Simulation summary

With DFT (r2SCAN), we obtain for intermetallic PtGa2 in P-62m, No. 189 a net moment of 0.00 μB per atom. With DFT (r2SCAN), we obtain for wurtzite aluminum nitride in P6_3mc, No. 186 a net moment of 0.00 μB per atom. With DFT (r2SCAN), we obtain for Sr2Al2SiO7 in P2_1, No. 4 a net moment of 0.00 μB per atom. Calculations on AlCrGeSe5 in Pnma, No. 62 with r2SCAN+rVV10 (remark: the magnetic order is undecided) yield a net moment of 0.38 μB per atom. Calculations on TlRuO3 (thallium ruthenium oxide) in R-3, No. 148 with hybrid DFT (HSE06) yield a net moment of 0.00 μB per atom. With DFT (r2SCAN), we obtain for Ti12Fe12N5 (titanium iron nitride) in F-43m, No. 216 a net moment of 0.77 μB per atom. With r2SCAN+rVV10, we obtain for Bi2Cu2O5 (bismuth copper oxide) in R-3m, No. 166 (remark: the magnetic order is undecided) a net moment of 0.00 μB per atom. Calculations on intermetallic ZrNiAg2 in Pmma, No. 51 with DFT (r2SCAN) yield a net moment of 0.00 μB per atom. Calculations on AgTaS3 in P-1 with DFT (r2SCAN) yield a net moment of 0.00 μB per atom. Calculations on FeInO3 (iron indium oxide) in R3m, No. 160 with DFT (r2SCAN) yield a net moment of 0.00 μB per atom. With DFT (r2SCAN), we obtain for RaTl2GePo4 in P-42_1c, No. 114 a net moment of 0.00 μB per atom. With DFT (r2SCAN), we obtain for bismuth platinate pyrochlore a net moment of 0.00 μB per atom. Calculations on intermetallic Hf5Fe2Cu in P3m1, No. 156 with DFT (r2SCAN) (remark: the magnetic order is undecided) yield a net moment of 0.43 μB per atom. Calculations on Cs5Fe3O6 (cesium iron oxide) in P2_12_12_1, No. 19 with r2SCAN+U yield a net moment of 0.21 μB per atom. Calculations on Sc2Ge2Te5 in R-3m, No. 166 with r2SCAN+rVV10 yield a net moment of 0.00 μB per atom. With DFT (r2SCAN), we obtain for Si3O6I in R-3m, No. 166 a net moment of 0.00 μB per atom. With r2SCAN+U, we obtain for Fe2MoO6 in P-1 a net moment of 0.00 μB per atom. Calculations on Li2NiN in Cmcm with DFT (PBEsol) yield a net moment of 0.00 μB per atom. With DFT (r2SCAN), we obtain for Nb3N4 (niobium nitride) in I4/mmm, No. 139 a net moment of 0.00 μB per atom. Calculations on BaLa2Mn3N6 in C2 with DFT (r2SCAN) yield a net moment of 0.08 μB per atom. With DFT (r2SCAN), we obtain for BaTiAs2 (barium titanium arsenide) in P2_1/m, No. 11 a net moment of 0.00 μB per atom. Calculations on intermetallic Cu16Be3Al2 in Fm-3m, No. 225 with DFT (r2SCAN) yield a net moment of 0.00 μB per atom. With r2SCAN+U, we obtain for NaMn6O8(PO4) in I41/acd a net moment of 1.20 μB per atom. Calculations on SrYGaTe4 in P2/c with DFT (r2SCAN) yield a net moment of 0.00 μB per atom. Calculations on BaHfWO6 (barium hafnium tungsten oxide) in P-1, No. 2 with DFT (r2SCAN) yield a net moment of 0.00 μB per atom. Calculations on Nb2Rh2B3 in C2/m with DFT (r2SCAN) yield a net moment of 0.00 μB per atom. Calculations on Au4Bi2S (gold bismuth sulfide) in Pm, No. 6 with r2SCAN+rVV10 yield a net moment of 0.00 μB per atom. Calculations on K2NiF4-type Ba2ZrO4 with DFT (r2SCAN) yield a net moment of 0.00 μB per atom. Calculations on BaMgSn2Se6 (barium magnesium tin selenide) in P-62m, No. 189 with DFT (r2SCAN) yield a net moment of 0.00 μB per atom. Calculations on MnCuZnP2 in P1 with r2SCAN+rVV10 yield a net moment of 0.00 μB per atom. With DFT (r2SCAN), we obtain for Cu3NbS4 in I-4 a net moment of 0.00 μB per atom. With r2SCANh, we obtain for SrO (strontia) in P4/nmm, No. 129 a net moment of 0.00 μB per atom.